Calculations on aqueous [Au(CH3N5)2(OH)2]⁺ (square planar, singlet, ligand bound by 2 ring N, protonated at ring N ×2; ligand, in any protonation state: 5-aminotetrazolate) with B3LYP-D4/C-PCM with 12 explicit outer waters yield a mean Au–N_ring bond distance of 2.038 Å, an average gold–hydroxide bond distance of 1.974 Å, a hydrogen-bond number NHB (donor: solute, acceptor: outer waters) of 5 and a number of solute–outer water hydrogen bonds with the solute as acceptor of 3.

Calculations on an O vacancy with added 2 H near the interface of La-doped HfO2/SiO2 on Si(001) (0.2 Å into amorphous HfO2 from interface 2, the first SiO2/HfO2 interface) with r2SCAN (remark: one site in one model; the passivant doesn't stay bonded at the defect; its depth differs with its charge; the same calculation in HSE06 missed its lab check) yield an E(+4/+2) − EV, with EV of Si of 0.04 eV.

With harmonic transition-state theory on r2SCAN+rVV10//rev-vdW-DF2, we obtain for H abstraction from HCHO* to give HCO* and H* on Ru(0001) bearing 1.3 PhEt per nm² (1.59 nm² cell, PhEt: ethylbenzene) (remark: the same calculation in rev-vdW-DF2 missed its lab check on clean surfaces' barriers; any barrier to entering the layer is left out) a log10 of the probability of reaction per impinging gas molecule at 300 °C, provided the layer does not block it of 0.0.

With r2SCAN+rVV10, we obtain for the etch step (*NH)2(*O)SiF + HF(g) + NH3(g) → (*NH)(*O)SiF2 + *NH2 + NH3(g) (HF breaking the Si-N back bond, with NH3 as the proton's relay) on a-Si2N2O with coverages of 1.7 nm⁻² for NH2, 3.4 nm⁻² for OH and 3.4 nm⁻² for NH (initial-state bond distances at the Si site: 1.59 Å to F, 1.64 Å to O, 1.69 and 1.71 Å to N, with the 1.71 Å bond breaking, surface cell of 1.18 nm²) (remark: this method missed its lab check on barriers; a higher saddle may lie on the way; a proton is already shared or passed in the adsorbed state; its edge-sharing tetrahedra may be unusually reactive; one patch of a glass that a learned potential made; one site of one small amorphous model; the surface is metastable, as it has a lower form) an activation energy from the adsorbed state of 0.68 eV.

With LAK + Landauer transport, we obtain for Mo at the Σ9 (221)[1-10] symmetric tilt grain boundary in fcc Rh (substituting for Rh, 4.62 solute atoms per nm²) (remark: the same calculation in r2SCAN missed its lab check on pure metals' clean boundaries; may not be converged) a change in specific resistance relative to the clean grain boundary of 0.205 fΩ m², a resistance-area product of 0.602 fΩ m², a mean electron reflectance of 57.8 % and a Landauer conductance per unit area of 0.9610 ×10¹⁵ S/m².

With DD-r2SCAN, we obtain for interstitial H next to interstitial O in monoclinic HfO2 in P21/c (net spin 1 μB at charge +2 and 0 μB at charge +1, in a metastable form at charge +1) (remark: the pair isn't bound at some charges; one charge is only metastable; such values missed their lab check) a Franck–Condon relaxation energy in charge state +1 after a vertical transition from charge state +2 of 1.73 eV.

Calculations on a Ga atom (bonded to 4 O at 1.84 to 1.92 Å) (the higher in coupling of 2 such) in amorphous In-Ga-Zn oxide (In:Ga:Zn = 2:3:1) (defect-free, quenched sample 6) with r2SCAN (remark: such values missed their lab check; a learned potential made the glass) yield a ⁷¹Ga C_Q of 22.0 MHz and a quadrupolar asymmetry parameter ηQ of 0.60.

Calculations on a 6-atom niobium nucleus on clean TiN(111) (Ti-terminated) (minimum-energy configuration found, non-reacted with the surface) with PBEsol (remark: the same calculation in r2SCAN+rVV10 missed its lab check; includes a change of the slab's own moment; a larger cell may hold a lower, longer shape; the slab's magnetism may be an artefact) yield a binding energy per atom relative to isolated adatoms (positive = bound) of 1.10 eV and an energy to remove one atom from the cluster as an isolated adatom of 1.39 eV.